Calculated properties

crystal  symmetry  system  method  remark  result
hexagonal dinickel phosphide (Ni2P)  P-62m  r2SCAN-optimized geometry  PBEsol  -  areal ballistic conductance for transport normal to the (0001) plane 0.686 ×10¹⁵ S/m²; areal ballistic conductance for transport normal to the (10-10) plane 0.650 ×10¹⁵ S/m²; areal ballistic conductance for transport normal to the (11-20) plane 0.666 ×10¹⁵ S/m²; areal ballistic conductance for transport normal to the (10-11) plane 0.655 ×10¹⁵ S/m²
amorphous phase of In-Ga-Zn-O with 4:1:1 cation stoichiometry  -  O atom (of a hydroxyl; neighbours Zn at 2.04 Å (which has 4 O), In at 2.15 Å (6 O), In at 2.18 Å (6 O); H at 1.023 Å; 1.02 Å from the defect) at interstitial H (charge -1; as a hydroxyl; nearest metals In at 2.4 Å, Zn at 2.6 Å, In at 2.8 Å, In at 2.8 Å and In at 3.1 Å)  r²SCAN  not checked against measurements; a learned potential made the glass; metals trap two of the electrons, and in HSE06 such forms are almost never as stable as charge +1; includes a lasting rearrangement of the glass; without the cell's charged background, about 0.2 eV higher per unit of positive charge; with the core hole its sign may differ  initial-state oxygen 1s core-electron binding energy minus its mean value in the film without defects 0.19 eV; defect-induced initial-state shift in the O 1s binding energy of the same atom -0.04 eV
Br-adsorbed Cu(100) (θ = 11.8 Br/nm², initially adsorbate-free surface)  -  reaction Br(g) → Br(surface), lateral cell area of 1.01 nm²  RPBE//r2SCAN+rVV10  r2SCAN+rVV10 missed its lab check; a rebuilt layer, which a real surface needn't reach  integral reaction energy at this coverage, averaged from zero coverage -2.07 eV
A15 Nb3Sb  -  r2SCAN-optimized geometry  r2SCAN + Boltzmann transport with a constant mean free path  this method missed its lab check; the mean Hall coefficient's sign depends on the scattering that is assumed; the bands' parts of the mean Hall coefficient nearly cancel, so unequal scattering could change even its sign  weak-field ordinary Hall coefficient at 295 K 5.01 ×10⁻¹⁰ m³/C